DFT (r2SCAN) run on tetragonal Mn8In (space group I4/mmm, No. 139) (remark: doubtful: it includes the strain energy of another functional's geometry) finished: energy of formation = 0.5 eV/atom
DFT (r2SCAN) run on pyrite-type PbO2 (space group Pa-3), Ge substituting for Pb, 1 in 16 finished: substitution energy = -1.5 eV
DFT (r2SCAN) run on tetragonal Mg14InBi (space group P4/mmm, No. 123), neutral V_Mg (site 1 of 5), 32 atoms per supercell, pure elements as reference finished: defect formation energy = 0.8 eV
DFT (r2SCAN) run on monoclinic CuMnBiSe3 (space group P2_1/m, No. 11) (remark: not the ground state) finished: largest spin moment on one atom = 4.447 μB
WC run on Pt2NiCu3 (space group C2/m) finished: density of states within about 0.4 eV of the Fermi level = 0.717 states/eV per atom
DFT (PBEsol) run on cubic Nb2MoCo(1 1 0) surface (space group Fm-3m, No. 225), 6.6 Å thick film finished: net moment = 0.1 μB/atom
r2SCAN+D3(BJ) run on tetragonal VPO5 (space group P4/nmm, No. 129), 2D sheet, 1 layer thick finished: mean electron mass = 2.16 m_e
optPBE-vdW run on NaLiZnSe2 (space group C2/m), (110) surface, 15.2 Å film finished: electron affinity = 3.5 eV
DFT (PBEsol) run on orthorhombic Y2Ir3PdGa4 (space group C222, No. 21), Ru_Ir (4-fold site), 1 out of 9 finished: density of states within about 0.4 eV of the Fermi level = 0.545 states/eV per atom
DFT (LDA) run on NaIO3 (space group Pnma), (100) surface, 12.8 Å film finished: ionization energy = 6.9 eV
DFT (r2SCAN) run on orthorhombic MnCu2Ge (space group Cmcm, No. 63) finished: spin polarisation near the Fermi level = -19.04 %, largest spin moment on one atom = 3.786 μB, energy of mixing from Mn3Ge and Cu3Ge in the P63/mmc structure = -40.21 meV/atom
hybrid DFT (HSE06) run on rhombohedral LiSc2BiO6 (space group R3, No. 146), neutral V_Sc (site 2 of 2), simulation box of 40 atoms finished: mean outward shift of the defect site's first shell of neighbours = 0.202 Å, largest shift of a host atom = 0.940 Å